Simulation summary

r2SCAN meta-GGA gives Ba2CuGe2Si [Fmmm, #69] a heat of formation of -0.56 eV atom⁻¹.

r2SCAN meta-GGA predicts that Ag4In9Y11 [Cmmm, #65] has a heat of formation of -0.55 eV atom⁻¹.

r2SCAN meta-GGA gives Ni7Al3 [C2/m] a heat of formation of -0.46 eV atom⁻¹.

r2SCAN meta-GGA gives Ge6Hf4Ir7 [Im-3m, #229] a heat of formation of -0.79 eV atom⁻¹.